First-principles data

Si2C3 [No. 119], -2.4% uniaxial strain along [001] by GFN1-xTB (tight binding) → E_strained − E_unstrained 5.639 meV/atom, uniaxial stress (tension positive) -7.368 GPa
paraelectric LiNbO3, -1.5% biaxial strain in the (11-20) plane by GGA-PBEsol → E_strained − E_unstrained 5.324 meV/atom, mean in-plane stress σ∥ (positive = tensile) -5.040 GPa
HfSeTe, 2D sheet, +1% biaxial strain in its plane by PET-OMat-S (machine-learned potential) → E_strained − E_unstrained 1.743 meV/atom, mean in-plane stress (σxx + σyy)/2 (negative in compression) 0.638 N/m
TiTaCoAl3 [No. 38], +0.75% biaxial strain in the (010) plane by PET-OMat-S (machine-learned potential) → E_strained − E_unstrained 0.839 meV/atom, mean in-plane stress σ∥ (positive = tensile) 1.245 GPa
YZnGaO4 [No. 160], +1.6% biaxial strain in the (10-10) plane, other dimensions held by GGA-PBEsol → E_strained − E_unstrained 5.845 meV/atom, mean in-plane stress σ∥ (positive = tensile) 5.517 GPa
ordered W0.875Mo0.125 [No. 115], -1% uniaxial strain along [110] by GFN1-xTB (tight binding) → E_strained − E_unstrained 0.820 meV/atom, uniaxial stress (tension positive) -1.386 GPa
WSe2, 2D sheet, +1.5% uniaxial strain in its plane, at right angles to a shortest lattice vector by GGA-PBEsol → E_strained − E_unstrained 2.473 meV/atom, 2D uniaxial stress σ (positive in tension) 1.932 N/m
ordered GaAs0.75P0.25 [No. 8], -1% biaxial strain in the (001) plane by GFN1-xTB (tight binding) → E_strained − E_unstrained 1.565 meV/atom, mean in-plane stress σ∥ (positive = tensile) -1.081 GPa